When rhombohedral BaAsH [R3m, rhombohedral] is calculated with LDA, the electron effective mass is 0.37 m_e.